Calculated properties

Task: estimate the TM result for the point defect V_Ge^{0} in SnGe4SiN8 (I-4) (28-atom supercell).
Answer: net spin moment of the cell 4 μB and largest spin moment on one atom 0.534 μB